Calculated properties

Crystal	Space group	Case	Theory	Result
BiNbSe$_4$	P-6m2	-3.6% biaxial strain parallel to (0001), zero out-of-plane strain	LDA	mean density of states in a window of roughly ±0.2 eV centred on E$_F$ 0.857 states/eV per atom
CuIn	P3m1	-	PBE+D3(BJ)	ΔH$_f$ 0.25 eV atom⁻¹